First-principles data

At the LAK on r²SCAN geometries level, an In atom (neighbours O at 2.06, 2.10, 2.11, 2.12 and 2.29 Å; nearest metal Ga at 3.06 Å; 2.41 Å from the defect) at an O vacancy (charge +2; the missing O was bonded to 3 In and 1 Zn; nearest metals In at 2.4 Å, In at 2.5 Å, In at 2.6 Å, Zn at 2.8 Å and In at 3.5 Å) in amorphous In-Ga-Zn oxide (In:Ga:Zn = 3:1:2) (remark: such values missed their lab check, which had only other elements; a learned potential made the glass) shows a nuclear quadrupole interaction constant C_Q(¹¹⁵In) of 307 MHz and a quadrupolar asymmetry of 0.56.

According to r²SCAN with semicore states, an In atom (bonded to 6 O at 2.05 to 2.49 Å) in a-In–Ga–Zn–O with cation ratio In:Ga:Zn = 10:1:1 (sample 4, generated by quenching, no defect introduced) (remark: such values missed their lab check, which had only other elements; a learned potential made the glass) has a nuclear quadrupole interaction constant C_Q(¹¹⁵In) of -215 MHz.

At the LAK on r²SCAN geometries level, an In atom (bonded to 6 O at 2.09 to 2.40 Å) in amorphous In-Ga-Zn oxide (In:Ga:Zn = 5:1:3) (defect-free, quenched sample 4) (remark: such values missed their lab check, which had only other elements; a learned potential made the glass) shows a nuclear quadrupole interaction constant C_Q(¹¹⁵In) of -290 MHz.

At the HSE06 on r²SCAN geometries level, an In atom (with a share of the trapped electrons; neighbours O at 2.13, 2.14, 2.18 and 2.22 Å; nearest metal In at 3.24 Å; 1.91 Å from the defect) at an O vacancy (charge 0; the missing O was bonded to 3 In; nearest metals In at 1.9 Å, In at 1.9 Å, In at 2.0 Å, Ga at 3.5 Å and In at 3.8 Å) in a-In–Ga–Zn–O with cation ratio In:Ga:Zn = 3:1:1 (remark: such values missed their lab check, which had only other elements; a learned potential made the glass) shows a nuclear quadrupole interaction constant C_Q(¹¹⁵In) of 176 MHz and a quadrupolar asymmetry of 0.56.

At the LAK on r²SCAN geometries level, an In atom (bonded to 5 O and 1 H; to 5 O without the defect; 2.21 Å from the defect) at interstitial H (charge -1; as H on metal; nearest metals Ga at 1.6 Å, In at 2.2 Å, Zn at 3.5 Å, Zn at 3.8 Å and In at 4.0 Å) in low-density amorphous InGaZnO4 (4.75 g/cm³) (remark: such values missed their lab check, which had only other elements; a learned potential made the glass; usually not the lowest form at this charge) shows a nuclear quadrupole interaction constant C_Q(¹¹⁵In) of 214 MHz.

According to HSE06 on r²SCAN geometries, an In atom (bonded to 5 O at 2.07 to 2.28 Å) in a-In–Ga–Zn–O with cation ratio In:Ga:Zn = 2:2:1 (sample 6, generated by quenching, no defect introduced) (remark: such values missed their lab check, which had only other elements; a learned potential made the glass) has a nuclear quadrupole interaction constant C_Q(¹¹⁵In) of -215 MHz.

At the HSE06 on r²SCAN geometries level, an In atom (bonded to 6 O at 2.14 to 2.47 Å) in amorphous InZnO_x (In/Zn = 2/1) (sample 2, generated by quenching, no defect introduced) (remark: such values missed their lab check, which had only other elements; a learned potential made the glass) shows a nuclear quadrupole interaction constant C_Q(¹¹⁵In) of 195 MHz.

At the DFT (r2SCAN) level, an In atom (bonded to 5 O at 2.05 to 2.20 Å) in amorphous In2O3 (defect-free, quenched sample 4) (remark: such values missed their lab check, which had only other elements; a learned potential made the glass) shows a nuclear quadrupole interaction constant C_Q(¹¹⁵In) of -213 MHz and a quadrupolar asymmetry of 0.61.

According to DFT (r2SCAN), an In atom (with a share of the trapped electrons; neighbours O at 2.08, 2.18, 2.33 and 2.57 Å; nearest metal Zn at 2.82 Å; 3.64 Å from the defect) at interstitial H (charge -1; as a hydroxyl; nearest metals Zn at 2.4 Å, Zn at 2.4 Å, Zn at 2.5 Å, In at 2.7 Å and In at 3.0 Å) in amorphous InZnO_x (In/Zn = 1/1) (remark: such values missed their lab check, which had only other elements; a learned potential made the glass; it may ionize in a larger cell; metals trap two of the electrons, and in HSE06 such forms are almost never as stable as charge +1) has a nuclear quadrupole interaction constant C_Q(¹¹⁵In) of -343 MHz and a quadrupolar asymmetry of 0.59.

According to HSE06 on r²SCAN geometries, an In atom (bonded to 5 O; 3.52 Å from the defect) at an O vacancy holding two H (charge 0; as two H on metals; the missing O was bonded to 1 In, 1 Ga and 1 Zn; nearest metals Zn at 1.5 Å, Ga at 2.0 Å, In at 2.2 Å, Ga at 2.8 Å and Zn at 3.7 Å) in a-In–Ga–Zn–O with cation ratio In:Ga:Zn = 2:1:1 (remark: such values missed their lab check, which had only other elements; a learned potential made the glass) has a nuclear quadrupole interaction constant C_Q(¹¹⁵In) of -113 MHz.

According to LAK on r²SCAN geometries, an In atom (bonded to 5 O; 2.65 Å from the defect) at interstitial H (charge +1; as a hydroxyl; nearest metals Ga at 2.4 Å, In at 2.6 Å, In at 2.6 Å, Zn at 2.7 Å and Zn at 2.9 Å) in a-In–Ga–Zn–O with cation ratio In:Ga:Zn = 1:3:6 (remark: such values missed their lab check, which had only other elements; a learned potential made the glass) has a nuclear quadrupole interaction constant C_Q(¹¹⁵In) of 249 MHz.

According to LAK on r²SCAN geometries, an In atom (neighbours O at 2.01, 2.14, 2.19 and 2.25 Å; H at 1.83 Å; nearest metal In at 3.22 Å; 1.83 Å from the defect) at an O vacancy holding one H (charge +1; as H on metal; the missing O was bonded to 3 In and 1 Zn; nearest metals In at 2.0 Å, Zn at 2.5 Å, In at 2.6 Å, In at 2.8 Å and In at 3.0 Å) in amorphous InZnO_x (In/Zn = 5/1) (remark: such values missed their lab check, which had only other elements; a learned potential made the glass; the sign means little, as η is near 1) has a nuclear quadrupole interaction constant C_Q(¹¹⁵In) of 192 MHz and a quadrupolar asymmetry of 0.95.

At the DFT (r2SCAN) level, an In atom (bonded to 6 O at 2.12 to 2.25 Å) in a-In–Ga–Zn–O with cation ratio In:Ga:Zn = 4:2:3 (sample 1, generated by quenching, no defect introduced) (remark: such values missed their lab check, which had only other elements; a learned potential made the glass) shows a nuclear quadrupole interaction constant C_Q(¹¹⁵In) of 160 MHz and a quadrupolar asymmetry of 0.58.

According to HSE06 on r²SCAN geometries, an In atom (bonded to 6 O; 3.89 Å from the defect) at interstitial H (charge -1; as a hydroxyl; nearest metals Zn at 2.3 Å, Zn at 2.4 Å, Ga at 2.5 Å, In at 2.7 Å and In at 3.0 Å) in a-In–Ga–Zn–O with cation ratio In:Ga:Zn = 1:2:1 (remark: such values missed their lab check, which had only other elements; a learned potential made the glass; metals trap two of the electrons, and in HSE06 such forms are almost never as stable as charge +1; the sign means little, as η is near 1) has a nuclear quadrupole interaction constant C_Q(¹¹⁵In) of -235 MHz.

According to LAK on r²SCAN geometries, an In atom (bonded to 5 O; 3.64 Å from the defect) at an O vacancy holding one H (charge +1; as H on metal; the missing O was bonded to 4 In; nearest metals In at 2.1 Å, In at 2.2 Å, In at 2.3 Å, Ga at 3.3 Å and In at 3.6 Å) in amorphous InGaO_x (In/Ga = 1/2) (remark: such values missed their lab check, which had only other elements; a learned potential made the glass) has a nuclear quadrupole interaction constant C_Q(¹¹⁵In) of 114 MHz.

At the HSE06 on r²SCAN geometries level, an In atom (bonded to 6 O at 2.10 to 2.43 Å) (the lower in coupling of 2 such) in amorphous InGaO_x (In/Ga = 2/1) (sample 1, generated by quenching, no defect introduced) (remark: such values missed their lab check, which had only other elements; a learned potential made the glass) shows a nuclear quadrupole interaction constant C_Q(¹¹⁵In) of -278 MHz.